r²SCAN ΔSCF on r²SCAN+rVV10 geometries gives a surface Ru atom (bonded to 9 Ru, and to C and Hf of the adsorbate; 0.1 Å above the adsorbate-free surface's top heavy atom; one of 2 alike) beside intact adsorbed Hf(MeCp)2Me(OMe) on bare Ru(0001) (coverage 0.63 per nm²) (remark: its lab check passed, but had no case like this; partly dissociated, with a bond stretched by over 18%; at best metastable, as a reacted form is lower) a Ru 3d5/2 core-level binding energy (CLBE, Fermi-level reference, aligned to one measured peak) of 279.75 eV, a ΔBE(Ru 3d5/2) vs. the substrate peak of -0.25 eV, an initial-state contribution to the Ru 3d5/2 core-level shift relative to the substrate peak of -0.30 eV and a Ru 3d5/2 XPS shift due to final-state effects, measured from the substrate's own peak of 0.05 eV.
DFT-r2SCAN predicts that a free-standing 1.88 nm thick (101) film of Os2Al3 in I4/mmm (31 atomic layers, both faces Al-terminated and cut 0.59 Å above the next Al layer) (remark: this method missed its lab check on elements' work functions; magnetic here, unlike the bulk, perhaps spuriously) has a workfunction ϕ of 3.95 eV.
DD-RSH-CAM predicts that Gd on Al's site in ScAl7N8 in Cm (an ordered alloy, on the 2a site with 4 N neighbours at a mean 1.91 Å) (remark: this charge state isn't settled) has a r_min(Gd–N), charge state q = +1 of 2.19 Å, a gadolinium displacement from the lattice site in the +1 charge state of 0.14 Å, a r_min(Gd–N), charge state q = 0 of 2.21 Å, a gadolinium displacement from the lattice site in the 0 charge state of 0.05 Å, a r_min(Gd–N), charge state q = -1 of 2.22 Å and a gadolinium displacement from the lattice site in the -1 charge state of 0.16 Å.
DFT-r2SCAN gives B on Ga's site next to B on Ga's site in wurtzite GaN in P63mc (charge +1, C1 symmetry, local vibrational mode: the 2nd highest of 13 found about its light atoms) (remark: further local modes may be missing) a vibrational frequency in the harmonic approximation of 927 1/cm and a harmonic LVM frequency with the defect's B pair as ¹⁰B–¹⁰B instead of ¹¹B–¹¹B of 958 1/cm.
DFT-r2SCAN gives an O atom (of a hydroxyl; neighbours Zn at 1.91 Å (which has 5 O), In at 2.10 Å (5 O); H at 1.005 Å; 1.0 Å from the defect) at interstitial H (charge -1; as a hydroxyl; nearest metals Zn at 2.3 Å, Zn at 2.6 Å, In at 2.7 Å, In at 2.7 Å and In at 3.0 Å) in amorphous indium zinc oxide with an atomic In:Zn ratio of 5:1 (remark: such values missed their lab check; a learned potential made the glass; it may ionize in a larger cell; metals trap two of the electrons, and in HSE06 such forms are almost never as stable as charge +1; includes a lasting rearrangement of the glass; the sign means little, as η is near 1) an oxygen-17 quadrupolar coupling C_Q of -4.76 MHz and a quadrupole asymmetry parameter η of 0.89.
rev-vdW-DF2 predicts that CF3C(O)CCOH* dissociation to CF3C(O)CCO* + H* at the (100) surface of rhodium (remark: this method missed its lab check) has an activation energy (E_a) relative to the adsorbed reactant state of 1.22 eV and an apparent activation barrier, referenced to the gas-phase reactant of -3.31 eV.
rev-vdW-DF2 predicts that the band of the scissor of NH2 bonded to Hf (mixed with the scissor of NH2 bonded to Hf and Si; scissor of NH2 bonded to Si; 2 modes per cell) at the reacting site before the step N-HfCl(NH2)2* + NH3 → N-Hf(NH2)3* + HCl (earlier: HfCl4 binds at N-H and loses Cl as HCl, then NH3 replaces the grafted group's Cl with NH2, releasing HCl (twice)) on NH2/NH-terminated β-Si3N4(0001) (6.0 NH2 nm⁻², 6.0 NH nm⁻²) (1.5 nm² cell) (remark: such values missed their lab check in r2SCAN+rVV10) has an intensity-weighted centroid of the harmonic frequencies of 1501 1/cm.
DFT-r2SCAN gives CdTe in F-43m (in shear on (110) along [1-10], other stresses relaxed) a relative volume change at 21% shear strain of -1.6 %, a relative volume change at 24.5% shear strain of -2.2 %, a relative volume change at 28% shear strain of -3.0 %, a relative volume change at 31.5% shear strain of -3.9 %, a relative volume change at 35% shear strain of -5.0 % and a relative volume change at 38.5% shear strain of -6.1 %.
RPBE//rev-vdW-DF2 predicts that CH3 on Cp-precovered Ir(111) (1.9 Cp/nm²) (1.61 nm² cell) (remark: the same calculation in rev-vdW-DF2 missed its lab check on clean surfaces; the layer has a lower arrangement that the search missed) has a chemisorption or physisorption energy (negative if bound) of -1.46 eV.
DLPNO-CCSD(T)/CBS//B3LYP-D4 plus ωB97M-V/SMD solvation gives hydrolysis of the Si–N bond in the silicon nitride cluster model SiF3-N(SiH3)2 by water in aqueous solution (no further explicit waters, etchant at 1 mol/L, associative path) (remark: this method missed its lab check) a free energy of the product complex with respect to the isolated reactants at 25 °C of -8.6 kJ/mol.
ωB97X-D3(BJ) predicts that the gas-phase protolysis Pt(CH3O)(MeCp)(CH3)2 + CH3OH → Pt(CH3O)2(MeCp)(CH3) + CH4 has a molar reaction entropy Δ_rS at T = 298 K and p = 1 bar of -34.9 J/(mol K) and a ZPE contribution to the enthalpy of reaction of -3.9 kJ/mol.
ωB97M-V//r²SCAN+rVV10 gives the ligand transfer O* + PCl3 → O-PCl2* + Cl*, which hands Cl to a top Mg atom (originally bonded to 5 O) on adsorbate-free MgO(100) (1.41 nm² cell) (remark: not checked against measurements; a higher saddle may lie on the way; the saddle covers only a later part of the step; the saddle covers only part of the step; the saddle may be that of another motion) an activation barrier in the reverse direction of 0.01 eV.
r²SCAN with HSE06 band edges gives B at the Si position (B_Si) in zircon-type ZrSiO4 (with chemical potentials relative to the elements of 0 eV for B and 0 eV for Si) (remark: the defect may not keep this charge in a larger cell; not checked against measurements) a ΔE_f(q = +2) with the Fermi energy at the VBM of 3.94 eV.
PBE0-D3(BJ) on r²SCAN+rVV10 geometries predicts that the reaction Sn-O + H2O → Sn-OH + H-O of one molecule with one Sn-O bond in amorphous ZnSnO3 (mean over 2 typical bonds) (remark: the same calculation in r2SCAN+rVV10 missed its lab check on reaction energies; a learned potential made the glass; the search is unsure in glasses with a metal; many such bonds gave no path; at some sites the attacked bond doesn't fully break) has a product-state energy with the free molecule plus empty glass as the zero of energy (negative = more stable) of 1.09 eV.
r²SCAN+rVV10//rev-vdW-DF2 predicts that CH3I adsorbate on the Si-terminated (021) surface of ZrSi2 (axis setting c < a < b) (remark: the same calculation in rev-vdW-DF2 missed its lab check) has a chemisorption or physisorption energy (negative if bound) of -0.74 eV and an E_form (ref. CH4(g), HI(g), H2(g)) of -0.01 eV.
DFT-r2SCAN gives a H–Sc defect pair (H_i–Sc_Hf) in ordered Hf0.5Zr0.5O2 in Pc (polar orthorhombic phase, Hf and Zr in alternate (001) planes, charge 0, atom: O with 2 Zr at 2.11 to 2.25 Å, 1 Sc at 2.12 Å and 1 Hf at 2.18 Å, 2.1 Å from the defect) a ground-state q_Bader(O) of -1.34 e and an O Bader charge variation ΔQ with respect to the perfect lattice of 0.00 e.
DFT-PBEsol predicts that Ca/Ta co-substituted Hf0.5Zr0.5O2 (monoclinic, P21/c) with cation fractions of 6.25% and 12.5%, respectively (stress-free, one quasi-random Hf13Zr13Ta4Ca2O64 cell) has a mean static dielectric constant at fixed strain of 20.1, a lowest principal clamped static permittivity ε^S of 16.3, an intermediate principal low-frequency dielectric constant at constant strain, ionic plus electronic of 20.9 and a largest principal static relative permittivity ε^S of 23.1.
ωB97M-V/C-PCM//B3LYP-D4 gives F⁻ attack on a Zr(OH)F2-OZr(OH)3 cluster representing ZrO2 with Zr–O bond rupture in aqueous medium (3 further explicit waters, etchant at 1 mol/L, a path on which the metal first binds the new group) (remark: this method missed its lab check; the metal has fewer neighbors than in many solids, so may react far more easily than its film; the metal may hold too few waters; ωB97M-V's barriers on metals are below measured ones; forms with a further bridge, which can be much lower, were left out) a ΔG‡(25 °C, largest rise from reactants or any earlier minimum) of 79.7 kJ/mol and a log₁₀(k_TST/s⁻¹) per bond (25 °C, [etchant] = 1 M) of -1.2.
r²SCAN+rVV10 gives Br at the O position (Br_O) in alpha-molybdenum trioxide in Pnma (on the 4c site with 1 Mo neighbours at a mean 1.67 Å) (remark: a lower state may be missing) a no. of unpaired electrons for defect charge +1 of 0.0 and a no. of unpaired electrons for defect charge 0 of 1.
transition-state theory with Eckart tunneling on ωB97M-V//ωB97X-D3(BJ) predicts that the protonolysis reaction SiHCl2NH2(g) + NH3(g) → SiHCl(NH2)2(g) + HCl(g) (remark: this method missed its lab check on rates) has a log10 P_rxn (per collision, T = 100 °C, high-pressure limit) of -8.1, a log10 P_rxn (per collision, T = 200 °C, high-pressure limit) of -7.5, a log10 P_rxn (per collision, T = 300 °C, high-pressure limit) of -7.1 and a log10 P_rxn (per collision, T = 400 °C, high-pressure limit) of -6.7.
DFT-HSE06 gives a Sr–S defect pair (Sr_Hf–S_O) in m-hafnium oxide (charge -1, spin 1/2, on the O site with 3 Hf at a mean 2.08 Å, about C1 symmetry, nucleus: O with 3 Hf at 2.06 to 2.25 Å and 1 S at 2.33 Å, 2.33 Å from the atom with the most spin) (remark: this charge is never the stable one) a p-orbital spin population in the atom's PAW sphere of 0.244 electrons.
PBE0-D3(BJ)//ωB97X-D3(BJ) predicts that the reactant complex of the gas-phase insertion Ti(CH3)2Cp2 + SiCl2 → Ti(SiCl2CH3)(CH3)Cp2 (singlet) (remark: not checked against measurements) has a 298 K enthalpy referenced to the isolated reactants of -50.8 kJ/mol.
rev-vdW-DF2 predicts that 6-layer AbACaCAbABcBCaCAbA WS2 (sites lettered from the bottom, anions in capitals) (remark: not checked against measurements) has a lattice parameter fixed to that of the isolated monolayer of 3.170 Å, a potential step (top vacuum minus bottom vacuum) of -183.2 mV and an out-of-plane 2D polarization (positive upward) of -1.622 pC/m.
DFT-r2SCAN gives a Zn atom (bonded to 4 O at 1.94 to 2.02 Å) in a-In–Ga–Zn–O with cation ratio In:Ga:Zn = 1:3:6 (defect-free, quenched sample 5) (remark: such values missed their lab check; a learned potential made the glass) a C_Q(⁶⁷Zn) of 18.3 MHz and a quadrupole asymmetry parameter η of 0.39.
transition-state theory on RPBE//r²SCAN+rVV10 predicts that the reaction SiH2Br2(g) → SiH2Br* + Br* (dissociative adsorption) at neighbouring atoms of two dimers in one row (bare Si and bare Si) on Si(001)-(2×1) with all other surface sites capped by H (2.36 nm² cell) (remark: r2SCAN+rVV10 missed its lab check on barriers; a barrierless path may exist) has a log₁₀ of the rate of crossing the barrier from the gas, per free site, in s⁻¹, at p = 1 Torr and T = 400 °C of -0.7, a log₁₀ of the rate of crossing the barrier from the gas, per free site, in s⁻¹, at p = 1 Torr and T = 600 °C of -0.3, a log₁₀ of the rate of crossing the barrier from the gas, per free site, in s⁻¹, at p = 1 Torr and T = 800 °C of 0.0 and a log₁₀ of the rate of crossing the barrier from the gas, per free site, in s⁻¹, at p = 1 Torr and T = 1000 °C of 0.2.
DFT-r2SCAN predicts that a free-standing 0.78 nm diameter [110] nanowire of tantalum nitride in Fm-3m (14 atoms per repeat, as Ta7N7) has a N_broken/N_bulk for bonds no longer than 2.64 Å in the ideal cut of 26 % and a fraction of undercoordinated atoms in the ideal bulk-cut structure of 79 %.
LAK on r²SCAN geometries predicts that an O atom (bonded to 1 In, 1 Ga and 1 Zn; 3.33 Å from the defect) at an O vacancy holding one H (charge -1; as H on metal; the missing O was bonded to 1 Ga and 2 Zn; nearest metals Zn at 1.6 Å, Ga at 1.7 Å, Zn at 2.1 Å, Zn at 3.2 Å and Ga at 3.3 Å) in a-In–Ga–Zn–O with cation ratio In:Ga:Zn = 1:1:2 (remark: such values missed their lab check; a learned potential made the glass; it may ionize in a larger cell; metals trap two of the electrons, and in HSE06 such forms are almost never as stable as charge +1; the sign means little, as η is near 1) has an oxygen-17 quadrupolar coupling C_Q of -4.62 MHz.
LAK on r²SCAN+rVV10 geometries predicts that N-doped 2H-WSe2 (P63/mmc) with 1% of Se sites substituted (3.2×10²⁰ cm⁻³) (bulk layered crystal, periodic array of neutral dopants, at the undoped r2SCAN+rVV10 lattice, no spin-orbit coupling) (remark: not checked against measurements; its carriers are neither clearly free nor bound; the valence band edge is ill-defined) has a shift due to doping of the lowest-energy minority-spin level arising from the splitting of the valence band maximum (VBM) of -0.288 eV, a spectral weight of the lowest-energy component of the split valence band maximum in the minority-spin channel of 32 %, a ΔE_VBM (doped − undoped, 2nd-lowest sublevel, minority spin) of 0.217 eV and a minority-spin spectral weight of the second-lowest level of the split valence band edge of 65 %.
RPBE on r²SCAN geometries gives dissolved La in titanium diboride in P6/mmm (rich limits set by the pure elements or spontaneous vacancies, ignoring other compounds) (remark: the same calculation in r2SCAN missed its lab check; may not be converged with the cell's size; this route is in doubt) an activation energy for Ti-vacancy-mediated diffusion at equilibrium under Ti-rich conditions, referenced to the most stable site of 10.13 eV and an equilibrium activation energy Q for diffusion via Ti vacancies in the B-rich limit, measured from its lowest-energy site of 7.02 eV.
HSE06 on r²SCAN+rVV10 geometries predicts that Eu-doped tetragonal (P42/nmc) ZrO2 with Eu on 12.5% of cation sites and compensating vacancies on 3.12% of O sites (stress-free, one quasi-random Zr28Eu4O62 cell) (remark: not checked against measurements; a more distorted form of the stress-free polar phase is lower; 4f levels left out) has a shift of the highest occupied level from its position in the polar Pca2_1 phase, using anion alignment of -0.05 eV and a conduction band edge relative to that of the polar Pca21 phase, with levels aligned at the anions of 0.49 eV.
ωB97M-V//r²SCAN+rVV10 gives O3 adsorbed on zinc-blende ZnS(110) with a H2S layer of one per top Zn, 1/3 split into SH and H (coverage 0.82 per nm², reacted: split into O2H (with H from the surface, on S) and SOH (with SH from the surface, on Zn), 1 O-O bond opened) (remark: not checked against measurements; other products may be lower) a reactive adsorption energy from the gas (negative if exothermic) of -3.95 eV.
r²SCAN on HSE06 geometries gives Si on B's site next to Si on B's site in BN in F-43m (charge +1, spin 1/2, about C2v symmetry, nucleus: N with 4 B at 1.53 to 1.57 Å, 3.92 Å from the atom with the most spin, mean of 2 alike) (remark: in a test radical the isotropic part was over 25% off the all-electron value) a ¹⁴N Fermi contact hyperfine constant of 7.14 MHz and a nitrogen-14 anisotropic hyperfine parameter (A∥ − a)/2 of 0.31 MHz.